Calculated properties

| formula | space group | case | method | remark | result |
|---|---|---|---|---|---|
| WMoSe2Te2 | P-6m2 | neutral Mo vacancy, under -0.75% of biaxial strain in the (0001) plane (on the ordered crystal's own axes), 24-atom cell | rev-vdW-DF2 | - | average outward breathing displacement of the defect's nearest neighbours -0.035 Å; largest displacement magnitude among host-lattice atoms 0.038 Å |
| MgZnGe4O10 | Amm2, no. 38 | neutral Zn(Ge) (site 2 of 2), 48-atom cell | DFT-r2SCAN | - | average outward breathing displacement of the defect's nearest neighbours 0.115 Å; largest displacement magnitude among host-lattice atoms 0.309 Å |
| ordered AlP0.4As0.6 | R3m, no. 160 | neutral As(P) (site 1 of 2), 40-atom cell | DFT-r2SCAN | - | average outward breathing displacement of the defect's nearest neighbours 0.054 Å; largest displacement magnitude among host-lattice atoms 0.068 Å |
| fluorite-type CoSi2 | Fm-3m | neutral Si-on-Co antisite, 24-atom cell | DFT-PBE | - | average outward breathing displacement of the defect's nearest neighbours 0.142 Å; largest displacement magnitude among host-lattice atoms 0.142 Å |
| TaCoW2 | F-43m | neutral Ta vacancy, 32-atom cell | DFT-r2SCAN | not the ground state | average outward breathing displacement of the defect's nearest neighbours -0.022 Å; largest displacement magnitude among host-lattice atoms 0.063 Å |
| Ge3C2S2 | P3 | neutral S vacancy (3-fold site), 28-atom cell | DFT-PBEsol | - | average outward breathing displacement of the defect's nearest neighbours -0.452 Å |
| ZrSiC2 | R3m, no. 160 | neutral Zr(Si), 28-atom cell | DFT-PBEsol | - | average outward breathing displacement of the defect's nearest neighbours 0.220 Å; largest displacement magnitude among host-lattice atoms 0.223 Å |
| K2NaCl3 | P-3m1, no. 164 | neutral V(Cl) (next to 3 K and 3 Na), 24-atom cell | DFT-PBE | - | average outward breathing displacement of the defect's nearest neighbours 0.029 Å; largest displacement magnitude among host-lattice atoms 0.061 Å |
| MgCdHgZnTe4 | I-4, no. 82 | neutral V(Cd), 32-atom cell | DFT (LDA) | - | average outward breathing displacement of the defect's nearest neighbours -0.316 Å; largest displacement magnitude among host-lattice atoms 0.317 Å |
| Sn2Ge2SSe3 | Pm, no. 6 | neutral V(Ge) (site 2 of 4), 32-atom cell | r2SCAN+rVV10 | - | average outward breathing displacement of the defect's nearest neighbours 0.128 Å; largest displacement magnitude among host-lattice atoms 0.574 Å |
| BiSbTe2 | P3m1 | neutral Te-on-Bi antisite (site 1 of 3), 36-atom cell | PBE+D3(BJ) | - | average outward breathing displacement of the defect's nearest neighbours -0.017 Å; largest displacement magnitude among host-lattice atoms 0.070 Å |
| HfNbCN | R3m, no. 160 | neutral V(Nb), 28-atom cell | DFT (LDA) | - | average outward breathing displacement of the defect's nearest neighbours 0.072 Å; largest displacement magnitude among host-lattice atoms 0.117 Å |
| TiSnS3Se | P3m1, no. 156 | neutral S(Sn), 24-atom cell | PBE+D3(BJ) | - | average outward breathing displacement of the defect's nearest neighbours -0.090 Å; largest displacement magnitude among host-lattice atoms 0.111 Å |
| PdGa5 | I4/mcm, no. 140 | neutral V(Ga) (9-fold site), 24-atom cell | DFT-PBEsol | - | average outward breathing displacement of the defect's nearest neighbours -0.070 Å; largest displacement magnitude among host-lattice atoms 0.596 Å |
| defect chalcopyrite HgIn2Te4 | - | neutral V(In) (site 1 of 2), 35-atom cell | DFT-PBEsol | - | average outward breathing displacement of the defect's nearest neighbours -0.742 Å; largest displacement magnitude among host-lattice atoms 0.931 Å |
| low cristobalite (silica) | - | neutral V(O), 24-atom cell | DFT-PBEsol | - | average outward breathing displacement of the defect's nearest neighbours -0.292 Å; largest displacement magnitude among host-lattice atoms 0.892 Å |
| ordered Zr0.5Ti0.5Si | Pmc2_1, no. 26 | neutral Zr(Ti), 32-atom cell | DFT-PBEsol | - | average outward breathing displacement of the defect's nearest neighbours 0.046 Å; largest displacement magnitude among host-lattice atoms 0.058 Å |
| Zn4S2SeTe | Pm, no. 6 | neutral S(Se), 32-atom cell | DFT-PBE | - | average outward breathing displacement of the defect's nearest neighbours -0.090 Å; largest displacement magnitude among host-lattice atoms 0.095 Å |
| Ag4Bi4Se7S | R3m | neutral Se-on-Bi antisite (next to 1 S and 5 Se), 32-atom cell | DFT-PBEsol | - | average outward breathing displacement of the defect's nearest neighbours -0.056 Å; largest displacement magnitude among host-lattice atoms 0.405 Å |
| zinc telluride | Imm2, no. 44 | neutral V(Zn), under -3% of biaxial strain in the (110) plane, 32-atom cell | DFT-PBE | - | average outward breathing displacement of the defect's nearest neighbours -0.221 Å; largest displacement magnitude among host-lattice atoms 0.250 Å |
| Sn3CuO4 | P4mm, no. 99 | neutral V(Cu), 32-atom cell | PBE+D3(BJ) | - | average outward breathing displacement of the defect's nearest neighbours 0.043 Å; largest displacement magnitude among host-lattice atoms 0.190 Å |
| strontium tungstate | C2/c, no. 15 | neutral V(O), 24-atom cell | DFT-r2SCAN | - | average outward breathing displacement of the defect's nearest neighbours 0.072 Å; largest displacement magnitude among host-lattice atoms 0.214 Å |
| spinel MgGa2O4 | Fd-3m | neutral Ga-on-Mg antisite, 28-atom cell | DFT (LDA) | - | average outward breathing displacement of the defect's nearest neighbours -0.036 Å; largest displacement magnitude among host-lattice atoms 0.036 Å |
| LiCrSi2O6 | C2/c, no. 15 | neutral Si(Cr), 40-atom cell | DFT-r2SCAN | - | average outward breathing displacement of the defect's nearest neighbours -0.187 Å; largest displacement magnitude among host-lattice atoms 0.261 Å |
| SiC | I-4m2 | neutral C vacancy, under +1% of biaxial strain in the (001) plane, 32-atom cell | DFT-PBE | - | average outward breathing displacement of the defect's nearest neighbours -0.012 Å; largest displacement magnitude among host-lattice atoms 0.084 Å |
| RuPtO4 | Cmmm, no. 65 | neutral V(O) (next to 1 Pt and 2 Ru), 24-atom cell | DFT-PBEsol | - | average outward breathing displacement of the defect's nearest neighbours -0.129 Å; largest displacement magnitude among host-lattice atoms 0.259 Å |
| Hf4TiCN4 | Cm, no. 8 | neutral V(N) (site 1 of 4), 30-atom cell | DFT-PBE | - | average outward breathing displacement of the defect's nearest neighbours 0.088 Å; largest displacement magnitude among host-lattice atoms 0.146 Å |
| GeSi3O8 | C2/m | neutral Si vacancy (site 1 of 2), 36-atom cell | DFT-PBE | - | average outward breathing displacement of the defect's nearest neighbours 0.138 Å; largest displacement magnitude among host-lattice atoms 0.221 Å |
| ordered Ge0.625Si0.375 | P3m1, no. 156 | neutral V(Si) (site 3 of 3), 32-atom cell | DFT-PBE | - | average outward breathing displacement of the defect's nearest neighbours -0.112 Å; largest displacement magnitude among host-lattice atoms 0.315 Å |
| Sr2In2GaPb | P3m1 | neutral In vacancy (next to 3 Pb), 24-atom cell | DFT-PBE | - | average outward breathing displacement of the defect's nearest neighbours -0.436 Å; largest displacement magnitude among host-lattice atoms 0.443 Å |
| InGa4P3As2 | Cm, no. 8 | neutral In(Ga) (site 2 of 4), 30-atom cell | DFT-PBE | - | average outward breathing displacement of the defect's nearest neighbours 0.130 Å; largest displacement magnitude among host-lattice atoms 0.139 Å |
| GST | Cm, no. 8 | neutral V(Ge) (site 1 of 2), 36-atom cell | DFT-PBE | - | average outward breathing displacement of the defect's nearest neighbours -0.019 Å; largest displacement magnitude among host-lattice atoms 0.375 Å |